Calculated properties

Q: What does rev-vdW-DF2 give for Si atom adsorbed on the Ru(10-15) surface?
A: The minimum bond length from adsorbed-species silicon to surface ruthenium is 2.42 Å.

Q: What does rev-vdW-DF2 give for the cyclic fragment cyclo[CH(Si)CHCHCHCH] on Ru/Si-terminated RuSi(110) with CsCl-type structure (remark: some starts fell apart, so it may be short-lived)?
A: The minimum bond length from adsorbed-species silicon to surface ruthenium is 2.39 Å, the shortest Si(adsorbate)–Si(surface) bond length is 2.46 Å, the minimum bond length from adsorbed-species carbon to surface ruthenium is 2.28 Å, the r(Si–C) within the adsorbate is 1.97 Å and the longest intra-adsorbate C-C bond length is 1.52 Å.

Q: What does r2SCAN+rVV10 give for SiF4 on an initially clean (110) surface of RuAl (coverage 1.00 × 10¹⁴ cm⁻², molecular state) (remark: partly dissociated, with a bond stretched by over 18%; at best metastable, as a reacted form is lower in r2SCAN+rVV10)?
A: The min. d(Si–Ru), adsorbate Si to surface Ru is 2.37 Å, the min. d(F–Ru), adsorbate F to surface Ru is 2.36 Å, the min. d(F–Al), adsorbate F to surface Al is 1.88 Å and the largest Si-F bond length change upon adsorption is 0.309 Å.